First-principles data

Compound & Symmetry & System & Theory & Remark & Result \\
\hline
orthorhombic lithium strontium antimonide LiSrSb (010) & Pnma, orthorhombic & slab thickness = 7.1 Å & DFT (LDA) & - & electron affinity 2.43 eV \\
trigonal ordered Sc$_{0.5}$Ga$_{0.25}$Al$_{0.25}$N & P3m1, trigonal & - & DFT (PBEsol) & - & E$_f$ -1.36 eV atom⁻¹ \\
rhombohedral Li$_6$AgZn intermetallic & R$\bar{3}$m, rhombohedral & neutral point defect $\mathrm{Li_{i}}$, 32-atom supercell, elemental reference states & PET-OMAD-S (machine-learned potential) & - & E$_{form}$ 0.89 eV \\
monoclinic molybdenum telluride MoTe$_2$ & P2$_1$/m, monoclinic & - & PBE+rVV10L & - & D(E) averaged from about 0.4 eV below to about 0.4 eV above E$_F$ 0.368 states/eV per atom \\
ordered SnSTe$_{0.25}$Se$_{0.75}$ & - & sheet & DFT (LDA) & doubtful: it includes the strain energy of another functional's geometry & mixing energy relative to isostructural SnSSe and SnSTe sheets 2.679 meV atom⁻¹ \\
orthorhombic As1 Ga3 P1 Sb1 (100) & Imm2, orthorhombic & slab thickness = 4.0 Å & DFT (LDA) & - & mean distance to the closest neighbouring atom 2.359 Å; slab thickness d between the centres of the outermost atoms 4.232 Å; minimum interatomic distance 2.259 Å \\
monoclinic cobalt nickel platinum silicide CoNiPt$_6$Si$_8$ & Cm, monoclinic & - & revTPSS & doubtful: it includes the strain energy of another functional's geometry & E$_f$ -0.68 eV atom⁻¹ \\
rhombohedral I1 P1 Zn2 & R3m, rhombohedral & sheet, layer count 3 & DFT (LDA) & doubtful & electron affinity 3.84 eV \\
HfSnO4 & Cmmm & (010) surface, 13.8 Å film & hybrid DFT (HSE06) & - & calculated bandgap energy 3.35 eV \\
hexagonal PtAg intermetallic & P$\bar{6}$m2, hexagonal & - & DFT (PBE) & - & E$_f$ -0.03 eV atom⁻¹ \\
cubic ordered In$_{0.75}$Ga$_{0.25}$Sb & P$\bar{4}$3m, cubic & - & DFT (r2SCAN) & - & Voigt–Reuss–Hill shear modulus 23.40 GPa; Hill-averaged Young's modulus 59.25 GPa; single-crystal elastic constant C11 63.79 GPa; single-crystal elastic constant C12 31.38 GPa; single-crystal elastic constant C44 29.94 GPa; highest zone-center phonon frequency of the computed cell 192.7 cm^-1 \\
monoclinic ordered Zr$_{0.5}$Ti$_{0.5}$Si & P2$_1$/m, monoclinic & - & PET-MAD-S 1.6 (machine-learned potential) & - & K$_0$ 134 GPa \\
trigonal Ge3 Si2 Sn1 (11$\bar{2}$0) & P3m1, trigonal & H-terminated 6.0 Å slab & hybrid DFT (HSE06) & - & IP 5.05 eV \\
tetragonal BaNi2As2 & I4/mmm & (100) surface, 8.2 Å film & WC & - & D(E) averaged from about 0.2 eV below to about 0.2 eV above E$_F$ 0.851 states/eV per atom \\
monoclinic ordered Zr$_{0.5}$Ti$_{0.5}$Se$_2$ & P2/m, monoclinic & neutral point defect $\mathrm{Se_{i}}$, 24-atom supercell & PBE+D3(BJ) & - & maximum host-atom displacement 0.283 Å \\
trigonal As1 Cd1 Cl1 Mg1 (11$\bar{2}$0) & P3m1, trigonal & slab thickness = 8.8 Å & PBEsol+D3 & doubtful: it includes the strain energy of another functional's geometry & specific surface energy 0.30 J m-2 \\